First-principles data

Task: estimate the Boltzmann transport with scattering in proportion to the density of states (r2SCAN's bands fitted to HSE06's, with spin-orbit coupling) result for Ac2BiO2 [Cmce, orthorhombic] (temperature: 300, bands: hse06, doping: 20).
Answer: thermoelectric power for 10²⁰ electrons/cm³ at room temperature assuming a relaxation time inversely proportional to the density of states -200 μV/K and Seebeck coefficient at room temperature and a hole concentration of 10²⁰ cm⁻³ (scattering rate proportional to the DOS) 160 μV/K

Q: What does Boltzmann transport with scattering in proportion to the density of states (r2SCAN's bands fitted to HSE06's, with spin-orbit coupling) give for TiMoS4 [P-3m1, trigonal] (temperature: 300, bands: hse06, doping: 20)?
A: The thermoelectric power for 10²⁰ electrons/cm³ at room temperature assuming a relaxation time inversely proportional to the density of states is -2 μV/K and the Seebeck coefficient at room temperature and a hole concentration of 10²⁰ cm⁻³ (scattering rate proportional to the DOS) is 25 μV/K.

Task: estimate the scattering in proportion to the density of states in r2SCAN with spin-orbit coupling result for PtSiS [P213, cubic] (temperature: 300, doping: 20).
Answer: thermoelectric power for 10²⁰ electrons/cm³ at room temperature assuming a relaxation time inversely proportional to the density of states -292 μV/K and Seebeck coefficient at room temperature and a hole concentration of 10²⁰ cm⁻³ (scattering rate proportional to the DOS) 105 μV/K

Task: estimate the Boltzmann transport with scattering in proportion to the density of states (r2SCAN's bands fitted to HSE06's, with spin-orbit coupling) result for MoSiSe4 [P-3m1] (temperature: 300, bands: hse06, doping: 20).
Answer: thermoelectric power for 10²⁰ electrons/cm³ at room temperature assuming a relaxation time inversely proportional to the density of states -93 μV/K and Seebeck coefficient at room temperature and a hole concentration of 10²⁰ cm⁻³ (scattering rate proportional to the DOS) 84 μV/K

Q: What does Boltzmann transport with scattering in proportion to the density of states (r2SCAN's bands fitted to HSE06's, with spin-orbit coupling) give for HfMoTe2S2 [P-3m1, trigonal] (temperature: 300, bands: hse06, doping: 20)?
A: The thermoelectric power for 10²⁰ electrons/cm³ at room temperature assuming a relaxation time inversely proportional to the density of states is -122 μV/K and the Seebeck coefficient at room temperature and a hole concentration of 10²⁰ cm⁻³ (scattering rate proportional to the DOS) is 85 μV/K.

Task: estimate the Boltzmann transport with scattering in proportion to the density of states (r2SCAN's bands fitted to HSE06's, with spin-orbit coupling) result for cubic antiperovskite Sr3SiO [Pm-3m] (temperature: 300, bands: hse06, doping: 20).
Answer: thermoelectric power for 10²⁰ electrons/cm³ at room temperature assuming a relaxation time inversely proportional to the density of states -8 μV/K and Seebeck coefficient at room temperature and a hole concentration of 10²⁰ cm⁻³ (scattering rate proportional to the DOS) 16 μV/K

Q: What does scattering in proportion to the density of states in r2SCAN with spin-orbit coupling give for Sr4Ag2HgCd3V6O24 [C2/c, monoclinic] (temperature: 300, doping: 20)?
A: The thermoelectric power for 10²⁰ electrons/cm³ at room temperature assuming a relaxation time inversely proportional to the density of states is -248 μV/K and the Seebeck coefficient at room temperature and a hole concentration of 10²⁰ cm⁻³ (scattering rate proportional to the DOS) is 309 μV/K.

Q: What does Boltzmann transport with scattering in proportion to the density of states (r2SCAN's bands fitted to HSE06's, with spin-orbit coupling) give for AgCuHgGeTe4 [I-4, tetragonal] (temperature: 300, bands: hse06, doping: 20)?
A: The thermoelectric power for 10²⁰ electrons/cm³ at room temperature assuming a relaxation time inversely proportional to the density of states is -14 μV/K and the Seebeck coefficient at room temperature and a hole concentration of 10²⁰ cm⁻³ (scattering rate proportional to the DOS) is 49 μV/K.